| Compound | Symmetry | Case | Method | Remark | Result |
|---|---|---|---|---|---|
| LaAuAs | P63/mmc | - | r2SCAN | - | volume 23.9 Å³/atom |
| AlRuCl6 | No. 166 | +1% uniaxial strain along [0001] | r2SCAN+rVV10 | not the ground state | lattice constant a 11.87 Å; lattice constant c 5.970 Å; density 2.331 g/cm³; mean distance to the nearest neighbour 2.335 Å; shortest distance from Cl to its first shell of neighbours 2.331 Å; longest distance from Cl to its first shell of neighbours 2.363 Å |
| Au4Sc | I4/m | - | r2SCAN+SOC | - | calculated band gap 0.00 eV |
| AuRaSF | No. 129 | - | r2SCAN | - | lowest optical phonon at the zone centre (negative if imaginary) -116.6 cm⁻¹ |
| SnGaTi4 | No. 12 | - | PBEsol | without LO-TO splitting | highest zone-center phonon 293 cm-1 |
| arsenopyrite (iron arsenic sulfide) | - | at 3 GPa | PET-OMAD-S (machine-learned potential) | without LO-TO splitting | highest zone-center phonon 474 cm-1 |
| Mo3Ta4 | No. 139 | - | HSE06 | - | calculated band gap 0.00 eV |
| ZrCe2CaO6 | No. 148 | - | vdW-DF-cx+U+SOC | - | magnetic moment 0.19 μB/atom |
| PbZr2GeS6Se2 | No. 8 | - | LDA | - | hole mass (harmonic mean over directions) 0.453 m_e |
| Ba2VO4 | I4/mmm | - | r2SCAN | - | largest spin moment on one atom 0.847 μB |
| HgPbNa2Cl6 | No. 146 | - | MACE-MPA-0 (machine-learned potential) | - | volume 28.2 Å³/atom |
| ZnNiBaF6 | No. 149 | - | HSE06 | without LO-TO splitting | highest zone-center phonon 443 cm-1 |